Simulation summary

formula	case	method	remark	result
hydrogen interstitial in a-SnO$_2$	156-atom model no. 2	HISS + transition-state theory with r2SCAN prefactors	a learned potential made the glass; the activation energy is too high, to judge by measurements on In-Ga-Zn oxides	log10 D (cm²/s) at 100 °C, q = +1 -24.9; log10 D (cm²/s) at 200 °C, q = +1 -19.8; log10 D (cm²/s) at 300 °C, q = +1 -16.5; log10 D (cm²/s) at 400 °C, q = +1 -14.1
alpha-GaN	$\mathrm{Ca_{Ga}}$-$\mathrm{Mn_{Ga}}$ associate, charge -1, spin 2, about Cs symmetry, nucleus: Ga with 4 N at 1.91 to 1.97 Å, 3.22 Å from the atom with the most spin, mean of 2 alike	PBEsol on HSE06 geometries	the sign means little, as η is near 1	C$_Q$(⁶⁹Ga) 9.50 MHz